Calculated properties

Crystal & Case & Method & Result \\
\hline
vapor-phase ligand metathesis of SiCl$_{4}$ with BH$_{3}$ giving SiHCl$_{3}$ and BH$_{2}$Cl & - & ωB97X-D3(BJ) & bond length r(Si–Cl) (reactant 1, reacting bond) 2.02 Å; MBO of the reacting Si–Cl bond in reactant 1 1.25; Si partial charge in the first reactant (Hirshfeld scheme) 0.34 e; reacting B-H bond distance in reactant 2 1.20 Å; Mayer bond order in reactant 2 of the B–H bond involved in the reaction 0.98; Hirshfeld partial charge on the B atom of the second reactant 0.18 e \\
SiCl$_{3}$(CH$_{2}$CH$_{2}$CH$_{3}$)···Si(NH$_{2}$)(OSiH$_{3}$)$_{3}$ pre-reactive complex leading to Si(OSiH$_{3}$)$_{3}$(NHSiCl$_{2}$(CH$_{2}$CH$_{2}$CH$_{3}$)) + HCl in the gas phase & singlet; second reactant: a molecular model of an amino group on oxide; surface modeled: silicon oxynitride & ωB97X-D3(BJ) & length of the Si–Cl bond that is cleaved in the reaction 2.05 Å; Mayer bond order of the Si–Cl bond broken in the reaction 1.15; length of the H–N bond that is cleaved in the reaction 1.01 Å; Mayer bond order of the H–N bond broken in the reaction 0.92; Si–N distance (bond formed in the reaction) 3.77 Å; Mayer bond order of the new Si–N bond made by the reaction 0.00 \\
SiH$_{2}$Cl$_{2}$ + SiH$_{4}$ → SiH$_{3}$SiH$_{2}$Cl + HCl (silylation, gas phase) & - & ωB97X-D3(BJ) & bond length r(Si–Cl) (reactant 1, reacting bond) 2.04 Å; MBO of the reacting Si–Cl bond in reactant 1 1.18; Si partial charge in the first reactant (Hirshfeld scheme) 0.35 e; reacting H-Si bond distance in reactant 2 1.48 Å; Mayer bond order in reactant 2 of the H–Si bond involved in the reaction 0.96 \\
SiCl(CH$_{3}$)$_{3}$ + Si(NH$_{2}$)$_{4}$ → Si(CH$_{3}$)$_{3}$(NH$_{2}$) + SiCl(NH$_{2}$)$_{3}$ transition state (gas phase) & singlet path, step 2 of 2; second reactant: a molecular model of an amino group; surface modeled: silicon nitride & ωB97X-D3(BJ) & length of the Si–Cl bond that is cleaved in the reaction 3.50 Å; Mayer bond order of the Si–Cl bond broken in the reaction 0.03; length of the Si–N bond that is cleaved in the reaction 2.05 Å; Mayer bond order of the Si–N bond broken in the reaction 0.60; Si–N distance (bond formed in the reaction) 1.81 Å; Mayer bond order of the new Si–N bond made by the reaction 0.88 \\